Task: estimate the DFT (PBEsol) result for a neutral Si vacancy (next to 4 Nb, 5 Si and 1 W) in Nb2WMoSi8 (Cmm2) (36-atom cell).
Answer: electronic DOS in a window of about ±0.4 eV centered on the Fermi energy 0.358 states/eV per atom

Task: estimate the SG4 result for a neutral Zn-on-Au antisite (12-fold site) in LaAu9Zn3 (P-1) (26-atom cell).
Answer: electronic DOS in a window of about ±0.4 eV centered on the Fermi energy 0.353 states/eV per atom

Q: What does r2SCAN meta-GGA give for vanadium substituting for Pd in PdSe<sub>2</sub> (palladium diselenide) (Pa-3) (1 in 8)?
A: The electronic DOS in a window of about ±0.4 eV centered on the Fermi energy is 0.608 states/eV per atom.

Q: What does HSE06 hybrid DFT give for Ti substituting for Ru (Ti<sub>Ru</sub>) in rock-salt ruthenium monohydride (1 in 16)?
A: The electronic DOS in a window of about ±0.4 eV centered on the Fermi energy is 0.427 states/eV per atom.

Task: estimate the TPSS result for WMoGeSi<sub>3</sub> (P4mm) (under +0.75% of biaxial strain in the (001) plane).
Answer: electronic DOS in a window of about ±0.4 eV centered on the Fermi energy 0.145 states/eV per atom

Task: estimate the DFT (PBEsol) result for Ti<sub>2</sub>Ru<sub>3</sub>RhAl<sub>2</sub> (Pmm2).
Answer: electronic DOS in a window of about ±0.4 eV centered on the Fermi energy 0.370 states/eV per atom

Q: What does r2SCAN+rVV10 give for a neutral vacant Zr site (Vac<sub>Zr</sub>) (site 5 of 5) in ScZr<sub>12</sub>Al<sub>3</sub> (P4/mmm) (32-atom cell)?
A: The electronic DOS in a window of about ±0.4 eV centered on the Fermi energy is 1.024 states/eV per atom.

Q: What does HSE06 hybrid DFT give for VSnSe<sub>4</sub> (P-1)?
A: The electronic DOS in a window of about ±0.4 eV centered on the Fermi energy is 0.438 states/eV per atom, the spin polarization ratio near the Fermi energy is 37.21 % and the maximum site-projected spin moment is 1.813 μB.

Task: estimate the r2SCAN meta-GGA result for Zr<sub>12</sub>Mn<sub>2</sub>CuAu (Cmmm).
Answer: electronic DOS in a window of about ±0.4 eV centered on the Fermi energy 0.984 states/eV per atom and mixing enthalpy with respect to Cmmm Zr<sub>6</sub>MnAu and Cmmm Zr<sub>6</sub>MnCu 3.511 meV atom⁻¹

Q: What does SCAN+rVV10 give for Ag<sub>17</sub>PdZn<sub>2</sub>Al<sub>4</sub> (I4mm)?
A: The electronic DOS in a window of about ±0.4 eV centered on the Fermi energy is 0.300 states/eV per atom.

Q: What does DFT (PBEsol) give for Si substituting for Ga in BaPd3Ga2 (P6/mmm) (1 in 12)?
A: The electronic DOS in a window of about ±0.4 eV centered on the Fermi energy is 0.364 states/eV per atom.

Q: What does r2SCAN meta-GGA give for As substituting for S (As<sub>S</sub>) in AgCu<sub>2</sub>GaS<sub>4</sub> (I-42m) (1 in 16)?
A: The electronic DOS in a window of about ±0.4 eV centered on the Fermi energy is 0.575 states/eV per atom.

Q: What does DFT-LDA give for a neutral Ge self-interstitial (Ge<sub>i</sub>) in ScGe (scandium monogermanide) (Pnma) (32-atom cell)?
A: The electronic DOS in a window of about ±0.4 eV centered on the Fermi energy is 0.524 states/eV per atom.

Q: What does r2SCAN+SOC give for BaZnAl3 (I4mm)?
A: The electronic DOS in a window of about ±0.4 eV centered on the Fermi energy is 0.316 states/eV per atom.

Task: estimate the HSE06 hybrid DFT result for Cu substituting for Rh (Cu<sub>Rh</sub>) in SrMgRh<sub>4</sub> (F-43m) (3.12% Cu) (remark: doubtful: the average over energy may be far from the value at the Fermi level itself, and can even change the other way).
Answer: electronic DOS in a window of about ±0.4 eV centered on the Fermi energy 0.519 states/eV per atom

Task: estimate the r2SCAN+SOC result for Ba<sub>6</sub>Al<sub>2</sub>Sb<sub>4</sub>SO<sub>17</sub> (C2/m).
Answer: electronic DOS in a window of about ±0.4 eV centered on the Fermi energy 0.065 states/eV per atom